With RPBE//rev-vdW-DF2, we obtain for Ru(10-15) with adsorbed CH3C(CH)C(CH2)CH3 (remark: the same calculation in rev-vdW-DF2 missed its lab check) a formation energy referenced to gas-phase CH4 and H2 of 5.90 eV.